First-principles data

Within PBEsol, Ni substituting for V in CaV2O4 (Cmcm) (1 in 12) (remark: doubtful: the cells may be in different spin or electronic states, so their differences needn't come from the stated change) is found to have an energy of substitution of 2.59 eV. A copper atom occupying a boron lattice site in cubic boron arsenide (F-43m, #216) (1 in 27) was studied in LDA (remark: doubtful: it includes the strain energy of another functional's geometry), where its energy of substitution equals 2.21 eV.